| formula | case | functional | remark | result |
|---|---|---|---|---|
| clean Mo(110) surface | (benzene)(1,3-cyclohexadiene)ruthenium adsorbed, simulation cell cross-section 1.12 nm² | transition-state theory on r2SCAN+rVV10 | crowded by its periodic images; the adsorbed molecule has a nearly broken bond | Arrhenius activation energy of molecular desorption (250 °C) 5.28 eV; log10 of the prefactor of molecular desorption in s⁻¹ (250 °C) 19.5; log10 of the rate constant of molecular desorption in s⁻¹ (150 °C) -43.4; log10 of the rate constant of molecular desorption in s⁻¹ (250 °C) -31.4; log10 of the rate constant of molecular desorption in s⁻¹ (350 °C) -23.2; log10 of the rate constant of molecular desorption in s⁻¹ (450 °C) -17.4 |
| clean Pt(111) surface | MoO2Cl2 adsorbed on a full inhibitor layer of acetylacetone (enol) (bound by Hacac → C5H7O2* + ½ H2; 2.4 per nm²), simulation cell cross-section 1.67 nm² | transition-state theory on optB88-vdW//r2SCAN+rVV10 | not checked against measurements; with estimated vibrations | Arrhenius activation energy of molecular desorption (400 °C) 0.71 eV; log10 of the rate constant of molecular desorption in s⁻¹ (250 °C) 10.5; log10 of the rate constant of molecular desorption in s⁻¹ (400 °C) 12.0; log10 of the rate constant of molecular desorption in s⁻¹ (550 °C) 13.0 |